Simulation summary

compound  case  functional  remark  result
bare β-Si3N4(0001)  N atom (in C6H18N3Ti; bonded to 2 C and Ti, and to Si of the surface; one of 2 alike) of reacted Ti(NMe2)4 (split into C6H18N3Ti (on N and Si) and C2H6N (on Si)), coverage 0.67 per nm²  r2SCAN+rVV10  the surface is metastable, as it has a lower form; other products may be lower  N-C bond length (min) 1.48 Å; longest N–C bond length 1.49 Å; d(N–Ti) 2.41 Å; adsorbate–surface N–Si bond length 1.78 Å; height h above the top non-H atom of the adsorbate-free slab 1.3 Å
half-monolayer (2×1) phase of O in triply coordinated sites on Mo(110)  N atom (in C3H8N; bonded to 2 C, and to 2 Mo of the surface) of reacted Hf(NEtMe)4 (split into C9H24HfN3 (on Mo and O) and C3H8N (on Mo)), adsorbed at an areal density of 0.55/nm²  r2SCAN+rVV10  other products may be lower  N-C bond length (min) 1.46 Å; longest N–C bond length 1.48 Å; length of the shortest bond from nitrogen to surface molybdenum 2.14 Å; max. N-Mo bond length (adsorbate-substrate) 2.21 Å; height h above the top non-H atom of the adsorbate-free slab 0.7 Å